Computed values

cubic Y2O3 in Ia-3, Zr on Y's site next to interstitial O, charge 0, spin 1/2, on the Y site with 6 O at a mean 2.28 Å, about C1 symmetry, nucleus: Y with 6 O at 2.25 to 2.30 Å, 4.15 Å from the atom with the most spin | PBEsol on HSE06 geometries (remark: this charge is never the stable one; the isotropic part lacks core polarization) | isotropic part of the ⁸⁹Y hyperfine tensor -3.23 MHz | Y-89 axial HFCC b (A∥ = a_iso + 2b) -1.77 MHz